Simulation summary

At the LDA level, HfO2:La (Pca2₁, 6.25% cation-site substitution, 1.56% of O sites vacant for charge balance) ((001) thin film, -3% epitaxial strain, one Hf30La2O63 SQS supercell, lowest unconstrained path found for ferroelectric switching of 32 f.u.) (remark: not checked against measurements; the path passes a structure below both polar states) shows a switching barrier of 26.1 meV per formula unit.
According to r2SCAN, wurtzite AlN doped with 8.33% Y on the cation sites ((0001) thin film, +3% epitaxial strain, one Al44Y4N48 SQS supercell, lowest unconstrained path found for ferroelectric switching of 48 f.u.) (remark: not checked against measurements) has a switching barrier of 59.7 meV per formula unit.
According to r2SCAN, wurtzite-type Al0.75Sc0.25N with magnesium substituted on 8.33% and titanium on 8.33% of the cation sites (no applied stress, one quasirandom Al28Sc12Ti4Mg4N48 supercell, single-domain homogeneous reversal by way of the h-BN-type structure) (remark: not checked against measurements) has a switching barrier of 64.4 meV per formula unit, an energy of the reversed state relative to the start, with the dopants left in place of 11.2 meV per formula unit and a spontaneous polarization (half the charge switched along c) of 109.5 μC/cm².
According to LDA, polar orthorhombic (Pca21) ZrO2 with Sn on 6.25% of the cation sites ((001) film at 0% biaxial strain, one quasi-random Zr30Sn2O64 cell, uniform polarization reversal with the polar and spacer layers swapping roles) (remark: not checked against measurements) has a switching barrier of 37.6 meV per formula unit, an energy of the reversed state relative to the start, with the dopants left in place of 0.0 meV per formula unit and a spontaneous polarization (half the charge switched along c) of 54.8 μC/cm².